Simulation summary

VSn2O6 (C2/m) / LDA+U / computed band gap E_g 1.56 eV
beta-LiSn (I41/amd), (0 0 1) slab, slab thickness = 4.3 Å / GGA-PBEsol / vacuum work function 4.03 eV
Hf5CN4 (I4/mmm), neutral V_N (site 1 of 2), calculated in a cell of 50 atoms / GGA-PBEsol / average DOS within approximately ±0.4 eV of the Fermi level 0.270 states/eV per atom
HfNiAuAl (P-3m1), neutral V_Au, 32-atom cell, chemical potentials of the pure elements / optB88-vdW (remark: doubtful: it includes the strain energy of another functional's geometry) / formation enthalpy 1.53 eV
Sn2Si4CGe5 (R3) / GGA-PBEsol / cell volume per atom 21.0 Å³ per atom
Ca6As3O2 (I4/mmm), neutral Ca_i, calculated in a cell of 33 atoms / GGA-PBEsol / average DOS within approximately ±0.4 eV of the Fermi level 0.361 states/eV per atom
Mn2PdNi9 (P4/mmm) / GGA-PBEsol / E_form -0.04 eV atom⁻¹
GaS (Pnnm), (100) surface, 10.4 Å film / HISS / E_vac − E_VBM 6.38 eV [experiment: GaS (P63/mmc): ionisation energy = 6.5 eV]
MgPbSe2 (R3m), (11-20) surface, 10.0 Å film / r2SCAN meta-GGA / computed band gap E_g 2.04 eV
La2AgGa10 (C2/m), neutral Ga vacancy (site 3 of 4), 26-atom cell / r2SCAN meta-GGA / average outward displacement of the defect's nearest neighbors -0.338 angstrom / greatest distance moved by any host atom 0.421 angstrom
CaIrO4 (P21/c), (0 1 0) slab, slab thickness = 7.7 Å / r2SCAN meta-GGA (remark: doubtful) / vacuum work function 5.23 eV
Ca4Ag2Ga (R-3m), (10-11) slab, slab thickness = 8.8 Å / SevenNet-0 (machine-learned potential) / γ_surf 0.44 J m⁻²